Calculated properties

Calculations on the reaction RuCp2(g) + 15/4 Al(CH3)3(g) → RuAl(s) + 11/4 AlCp(g) + 15/2 CH4(g) with CCSD(T) with measured sublimation enthalpies and rev-vdW-DF2's formation energy of the solid yield a reaction enthalpy at 298 K of -1.34 eV.